Simulation summary

[RPBE//r2SCAN+rVV10] amorphous SiO2 surface with 4.1 OH nm⁻², etch step (*O)2SiF2 + HF(g) + H2O(g) → (*O)SiF3 + *OH + H2O(g) (HF breaking the Si-O back bond, with H2O as the proton's relay), at a site where one Si atom starts bonded to F at 1.58, F at 1.58, O at 1.59, O at 1.61 Å, 1.45 nm² cell (remark: not checked against measurements; one patch of a glass that a learned potential made; one site of one small amorphous model; the reference surface relaxed to a lower form; the surface is metastable, as it has a lower form): joint adsorption energy of both molecules prior to reaction, with negative values for bound states = -0.65 eV, ΔE (separated reactants → separated products) = -0.14 eV, minimum ΔE_rxn over the sites sampled (separated reactants → separated products) = -0.57 eV, final-state energy before desorption, relative to the separated reactants = -0.43 eV
[HSE06-D3(BJ)//r2SCAN+rVV10 with a ωB97M-V cluster correction] slab of Si(111) whose top-layer atoms are each capped with one H, etch step (*Si)GeBr3 + HF(g) + H2O(g) → *SiH + GeBr3F(g) + H2O(g) (HF breaking the last Ge-Si back bond, with H2O as the proton's relay), 1.15 nm² cell (remark: not checked against measurements): simultaneous adsorption energy of both reactant molecules (below zero when bound) = -0.74 eV, ΔE_rxn with reactants and products at infinite separation = 0.47 eV, adsorbed product complex energy with respect to the isolated reactants = -0.16 eV, energy required to desorb both gaseous products = 0.63 eV